Calculations on CdZn4O5 (R3m) (+2% biaxial strain in the (0001) plane) with DFT-r2SCAN yield an energy relative to the unstrained cell of 6.357 meV/atom and a mean in-plane stress, positive in tension of 3.988 GPa.

With r2SCAN+D3(BJ)-ATM, we obtain for sinoite (Si2N2O) (+1.6% biaxial strain in the (100) plane) an energy relative to the unstrained cell of 5.552 meV/atom and a mean in-plane stress, positive in tension of 4.715 GPa.

Calculations on wurtzite-derived Mg2PN3 (+1% biaxial strain in the (100) plane) with DFT-r2SCAN yield an energy relative to the unstrained cell of 1.999 meV/atom and a mean in-plane stress, positive in tension of 2.959 GPa.

With DFT-PBEsol, we obtain for ZnMgO2 (P-4m2) (-1% biaxial strain in the (001) plane) an energy relative to the unstrained cell of 0.812 meV/atom and a mean in-plane stress, positive in tension of -1.000 GPa.

With DFT (LDA), we obtain for AgYSe2 (C2/m) (+0.5% biaxial strain in the (010) plane) an energy relative to the unstrained cell of 0.348 meV/atom and a mean in-plane stress, positive in tension of 0.443 GPa.

Calculations on Ag2SiS3 (Cc) (-3% uniaxial strain along [010], other dimensions held) with AM05 yield an energy relative to the unstrained cell of 6.123 meV/atom and a uniaxial stress, positive in tension of -3.143 GPa.

Calculations on BSi2P (I-42d) (+2.4% uniaxial strain along [100], other dimensions held) with DFT (LDA) yield an energy relative to the unstrained cell of 5.951 meV/atom and a uniaxial stress, positive in tension of 5.346 GPa.

Calculations on CdHg3O4 (Pm) (+1% biaxial strain in the (010) plane) with rVV10 yield an energy relative to the unstrained cell of 1.210 meV/atom and a mean in-plane stress, positive in tension of 1.157 GPa.

Calculations on NiAs-type NbS (-1.5% biaxial strain in the (10-10) plane) with MACE-MPA-0 (machine-learned potential) yield an energy relative to the unstrained cell of 6.701 meV/atom and a mean in-plane stress, positive in tension of -4.566 GPa.

With DFT-r2SCAN, we obtain for rutile (TiO2) (+1.8% shear strain between [110] and [001]) an energy relative to the unstrained cell of 1.346 meV/atom and a shear stress of 2.305 GPa.

With optPBE-vdW, we obtain for PdCs2H4 (P42/mnm) (+3.6% uniaxial strain along [001]) an energy relative to the unstrained cell of 1.071 meV/atom and a uniaxial stress, positive in tension of 0.451 GPa.

With rVV10, we obtain for tetradymite-type Bi2Te2Se (R-3m) (-3% uniaxial strain along [1-100]) an energy relative to the unstrained cell of 4.852 meV/atom and a uniaxial stress, positive in tension of -1.507 GPa.

With AM05, we obtain for stannite-type CdCu2GeTe4 (+0.8% uniaxial strain along [001]) an energy relative to the unstrained cell of 0.181 meV/atom and a uniaxial stress, positive in tension of 0.308 GPa.

With DFT-r2SCAN, we obtain for Li2KCs3P2 (Pm) (+1.12% shear strain between [001] and [010]) an energy relative to the unstrained cell of 0.107 meV/atom and a shear stress of 0.090 GPa.

Calculations on Nb2Li2Se3S (P3m1) (+3% uniaxial strain along [11-20], other dimensions held) with DFT-r2SCAN yield an energy relative to the unstrained cell of 7.915 meV/atom and a uniaxial stress, positive in tension of 4.630 GPa.

Calculations on AlScO3 (P21/m) (+3% biaxial strain in the (100) plane) with DFT-PBEsol yield an energy relative to the unstrained cell of 15.48 meV/atom and a mean in-plane stress, positive in tension of 6.900 GPa.